{"formula": "Pd₅ZrAs", "sg": "No. 123", "case": "neutral point defect As_Pd (11-fold site), 28-atom host supercell", "xc": "DFT (r2SCAN)", "N(E) within ~0.4 eV of EF [states/eV per atom]": 0.429}
{"formula": "Ni₂Fe₂Mn", "sg": "No. 123", "xc": "HISS", "N(E) within ~0.4 eV of EF [states/eV per atom]": 0.331, "near-EF spin polarization [%]": -40.22, "maximum local spin moment [μ_B]": 4.032}
{"formula": "Pd₂PtY₃Mg₃", "sg": "No. 157", "xc": "MS1", "N(E) within ~0.4 eV of EF [states/eV per atom]": 0.693}
{"formula": "TiNbV4", "sg": "F-43m", "xc": "DFT (r2SCAN)", "N(E) within ~0.4 eV of EF [states/eV per atom]": 1.662}